Formula & Symmetry & System & Theory & Remark & Result \\
\hline
Cr3Lu2O12 & #70 & - & r²SCAN & - & magnetic moment 0.0 Bohr magnetons per atom \\
AgO6Sb2 & #12 & - & r²SCAN & - & magnetic moment 0.0 Bohr magnetons per atom \\
As2Ca4Ga2S3 & #166 & V_S[0] center & r²SCAN & - & vacancy-induced change in total magnetic moment 0.00 μB \\
GeN4Si2 & #11 & - & r²SCAN & - & magnetic moment 0.0 Bohr magnetons per atom \\
(012) CoSiTa surface & #62 & spin polarisation off & r²SCAN & - & surface energy 3.0 J m-2 \\
(11-20) Na2NbTaTe4 surface & #187 & - & r2SCAN+rVV10 & - & surface energy 0.8 J m-2 \\
(01-12) SeTeY2 surface & #160 & - & RPBE & on the Y side of (01−12), next to Y & RPBE activation energy for N2 dissociation from the gas phase 0.17 eV; dissociation barrier of adsorbed N2 (RPBE) 1.46 eV; RPBE energy of the N2 dissociation transition state relative to the gas-phase molecule and clean surface 0.17 eV; dissociative chemisorption energy of N2 with fragments on neighbouring sites at the RPBE level -3.41 eV \\
(20-21) N3ScZr2 surface & #186 & - & r²SCAN & - & surface energy 2.1 J m-2 \\